First-principles data

Crystal; Case; Functional; Remark; q for all EF within the Si band gap [e]
a regular Si-Si bond near the interface of SiO2 on Si(001) (model 2); 0.7 Å into the Si from interface 1, at a site bonded to 1 O + 3 Si; DFT-HSE06; "one site in one model; shallow levels aren't counted"; 0.00